First-principles data

We ran DFT-r2SCAN on a single layer of NbOI2-type NbOI2 (biaxially strained by +1%, initialized in a polar state and then relaxed) (remark: not checked against measurements) and found that its 2D stress along the metal-oxygen chain axis, positive if tensile is 0.83 N/m and its 2D stress along the halogen-bridging direction, tension positive is 0.73 N/m.